First-principles data

PBE predicts that rhombohedral ordered Sn0.25Si0.75C (#160) has an a-axis lattice constant of 3.225 Å, a c-axis lattice parameter of 31.79 Å, a crystallographic density Dx of 4.367 g/cc, an average nearest-neighbour interatomic distance of 1.917 Å and a Sn–neighbour distance averaged over the 4 closest atoms of 2.107 Å.